Simulation summary

Task: estimate the r2SCAN result for CdSn3Nb2O9 (Cm).
Answer: ion-clamped dielectric constant (r²SCAN) 5.22

Q: What does r2SCAN give for Pt3Pr2 (131) (Cmce)?
A: The E_surf is 1.20 J/m².